Calculated properties

| formula | space group | system | functional | lowest Γ-point phonon frequency excluding acoustic modes (imaginary reported as negative) [cm⁻¹] |
|---|---|---|---|---|
| hexagonal Pt<sub>5</sub>W | #189 | pressurized to 1.5 GPa | GGA-PBEsol | 81.12 |
| ZnYSn2 | P4/mmm | - | GGA-PBEsol | 75.99 |
| Zr4AlC2Sb | P-6m2 | - | MACE-MPA-0 (machine-learned potential) | 71.85 |
| tetragonal AgAlS<sub>2</sub> (silver aluminium sulfide) | #84 | - | r²SCAN | 39.17 |